First-principles data

InSb₃Se₂Te₄ in Pm, #6 was studied in PBE+D3(BJ), where its crystal density equals 6.483 g/cm^3, its mean nearest-neighbour distance equals 2.920 Å, its lattice parameter a equals 7.242 Å, its unit cell dimension b equals 4.183 Å, its lattice parameter c equals 9.982 Å and its conventional-cell β equals 103.4 degrees. Within PBE, lithium tantalate in C2/c, #15 is found to have a crystal density of 6.345 g/cm^3, a mean nearest-neighbour distance of 1.967 Å, a lattice parameter a of 5.599 Å, a unit cell dimension b of 8.857 Å, a lattice parameter c of 9.978 Å and a conventional-cell β of 93.45 degrees. Experimentally, LiTaO3 (trigonal (3m), R3c) has a density of 7.46 g/cm³ (single crystal).